Calculated properties

compound, system, functional, remark, result
reaction Rh(MeCp)(chd)* → Rh(cyclo[CH2CHCHCHCHCH])(MeCp)* + H* on Rh(211) precovered with 7.9 O per nm², "1.78 nm² cell, chd: 1,3-cyclohexadiene", harmonic transition-state theory on rev-vdW-DF2, "this method missed its lab check on clean surfaces' barriers; the layer rearranges into a higher form than its reference, and a lower one may exist; an adsorbate's ring lies on the surface, and has nearly left its metal; the surface itself rearranges; may be too fast, as any rise to the separated fragments isn't counted", log10 of the forward rate constant in s⁻¹ (200 °C) 1.8; log10 of the forward rate constant in s⁻¹ (300 °C) 3.5; log10 of the forward rate constant in s⁻¹ (400 °C) 4.7
splitting of surface-bound C2H4 into 2 surface-bound CH2 fragments on aluminum-terminated NiAl(100), -, rev-vdW-DF2, not checked against measurements, reaction energy (each species adsorbed separately) -0.40 eV
bare (111)-oriented copper surface, "surface Cu atom (bonded to 9 Cu, and to Cl and Al of the adsorbate; 0.1 Å above the adsorbate-free surface's top heavy atom; one of 2 alike) beside intact adsorbed AlMeCl2, adsorption density 1.14 nm⁻²", r2SCAN ΔSCF on r2SCAN+rVV10 geometries, "its lab check passed, but had no case like this", "core-level Cu 2p3/2 binding energy (from the Fermi level, calibrated to one measured line) 932.70 eV; core-level Cu 2p3/2 binding-energy shift (relative to the substrate's own line) -0.10 eV; initial-state part of the Cu 2p3/2 shift (relative to the substrate's own line) -0.11 eV; final-state (screening) part of the Cu 2p3/2 shift (relative to the substrate's own line) 0.01 eV"
non-crystalline In–Ga–Zn oxide with [In]:[Ga]:[Zn] = 5:1:3, "O atom (bonded to 1 Ga and 3 Zn; 3.18 Å from the defect) at an O vacancy (charge 0; the missing O was bonded to 2 In and 2 Zn; nearest metals Zn at 1.6 Å, Zn at 1.7 Å, In at 2.0 Å, In at 2.3 Å and Ga at 3.3 Å)", r²SCAN, not checked against measurements; a learned potential made the glass; the structure isn't a minimum in HSE06; with the core hole its sign may differ, initial-state O 1s binding-energy shift (relative to its element's mean in the defect-free film) 0.44 eV; initial-state O 1s binding-energy shift (relative to the same atom without the defect) -0.19 eV